Computed values

AlB5P4As2 (P3m1, #156), V_As^0 center (3-fold site), relative to the pure elements, supercell of 36 atoms; DFT (PBEsol); formation energy 2.10 eV
NbV3Te8 (R-3m); rVV10 (remark: without LO-TO splitting); highest zone-center phonon frequency 259 cm⁻¹
ZrTiN (Pmmn), (100) surface, 9.5 Å film; r²SCAN+SOC; density of states within about 0.2 eV of the Fermi level 0.761 states/eV per atom
AgIn6Au5Sn3 (P1), neutral Sn-on-Au antisite (next to 1 Ag, 6 In and 1 Sn), 30-atom cell; r2SCAN meta-GGA; mean outward shift of the defect site's first shell of neighbours 0.141 Å; largest shift of a host atom 0.234 Å
MoIr2 (I41/amd), (001) surface, 11.5 Å film; HLE17 (remark: doubtful: the run may have ended in a false, metastable or unconverged electronic or spin state); work function 5.41 eV
PuNiC2 (Amm2), (010) surface, 9.0 Å film; DFT (PBEsol); density of states within about 0.2 eV of the Fermi level 1.821 states/eV per atom; spin polarisation near the Fermi level 79.25 %; largest spin moment on one atom 4.592 μB
SrCuGa2Al(100) (I-4m2, #119), 8.4-Å-thick slab; MS-B86bl; density of states within about 0.2 eV of the Fermi level 0.500 states/eV per atom
NdY3S6 (P2_1/m, #11); MACE-MPA-0+D3(BJ) (machine-learned potential); volume 23.1 Å³ per atom
Mg2Si (P-62m, #189); v2-sregTM; density of states within about 0.4 eV of the Fermi level 0.227 states/eV per atom
W3Si5C8 (Pm, #6), V_W^0 center (site 1 of 3), 64 atoms per supercell; HSE06 hybrid DFT; density of states within about 0.4 eV of the Fermi level 0.146 states/eV per atom
MgYPd4Sn2(10-10) (R-3m, #166), 6.7-Å-thick slab; HSE06 hybrid DFT (remark: doubtful: it includes the strain energy of another functional's geometry); surface energy 1.24 J/m²
RbScS2(11-20) (R-3m, #166), 11.4-Å-thick slab; r²SCAN+D3(BJ)-ATM; theoretical band gap 2.21 eV